Calculated properties

At the DFT-r2SCAN level, an ordered alloy with gallium at a site fraction x = 1/16 on the molybdenum sublattice of molybdenum (Mo) (Im-3m) (neutral Mo15Ga cell of symmetry Pm-3m, in tension along [100], other stresses relaxed) shows a d(Mo–Mo) (most elongated Mo–Mo bond, tensile strain ε = 12.5%) of 3.615 Å, a d(Mo–Mo) (most elongated Mo–Mo bond, tensile strain ε = 15%) of 3.702 Å and a d(Mo–Mo) (most elongated Mo–Mo bond, tensile strain ε = 17.5%) of 3.749 Å.